{"compound": "m-hafnium oxide", "system": "tellurium dopant on an oxygen site, O site surrounded by 4 Hf atoms averaging 2.20 Å away, m_tot(q = +5) = 1 μB, m_tot(q = +4) = 0 μB, q = +4 not in its ground-state configuration", "method": "DD-r2SCAN", "remark": "it has rearranged away from the named sites; one charge is never the lowest (negative U); an unsure charge correction; the host also self-traps holes; such barriers missed their lab check, and real ones can be far lower", "classical activation energy for hole capture at charge +4, from the CC diagram [eV]": 0.14, "activation barrier for capture of a hole at charge +4, Marcus model [eV]": 0.10}
{"compound": "4H-silicon carbide", "system": "magnesium dopant on a silicon site, at the k site of Si, total magnetic moment 2 μ_B for q = 0 and 1 μ_B for q = -1", "method": "DD-r2SCAN", "remark": "the carrier changes its orbital on the way; from an extrapolated curve; such barriers missed their lab check, and real ones can be far lower", "classical activation energy for hole capture at charge -1, from the CC diagram [eV]": 0.30}